Calculated properties

Th₃PaC₄ (space group Fmm2, orthorhombic) | DFT (r2SCAN) | net spin moment 0.00 Bohr magnetons per atom
BaPb₂Co₃Ge₃O₁₂ (space group P6₃, hexagonal) | r2SCAN+U (remark: with spin-orbit coupling) | E_compound − E_competing phases 34 meV per atom